First-principles data

4H-silicon carbide in P6₃mc, Crᵢ center, 4H polytype, charge +1, 1 unpaired electron(s), no free-carrier scattering, 1×10²⁰ defects/cm³
functional: r2SCAN + T-matrix and Boltzmann transport
remark: this method missed its lab check on dopants that give free carriers; the defect's scattering is probably a little low; leaves out scattering by the defect's spin or reorientation
mean phonon-defect scattering rate from the force-constant change alone (2 THz): 0.040 ns⁻¹
mean phonon-defect scattering rate from the force-constant change alone (3 THz): 0.22 ns⁻¹
mean phonon-defect scattering rate from the force-constant change alone (4 THz): 0.80 ns⁻¹
mean phonon-defect scattering rate from the force-constant change alone (6 THz): 5.9 ns⁻¹
mean phonon-defect scattering rate from the force-constant change alone (8 THz): 66 ns⁻¹
mean phonon-defect scattering rate from the force-constant change alone (12 THz): 110 ns⁻¹

ZnInGaO4 in R3m, Pt on Ga's site, ordered model, neutral, 1 unpaired electron, 1e20 defects/cm³
functional: PBEsol (partly with r2SCAN force constants) + T-matrix and Boltzmann transport
remark: the same calculation in r2SCAN missed its lab check; leaves out scattering by the defect's spin or reorientation; the real, disordered material conducts heat much less well
mean phonon-defect scattering rate from the force-constant change alone (0.5 THz): 0.095 ns⁻¹
mean phonon-defect scattering rate from the force-constant change alone (1 THz): 2.0 ns⁻¹
mean phonon-defect scattering rate from the force-constant change alone (1.5 THz): 21 ns⁻¹
mean phonon-defect scattering rate from the force-constant change alone (2 THz): 93 ns⁻¹
mean phonon-defect scattering rate from the force-constant change alone (3 THz): 53 ns⁻¹
mean phonon-defect scattering rate from the force-constant change alone (4 THz): 46 ns⁻¹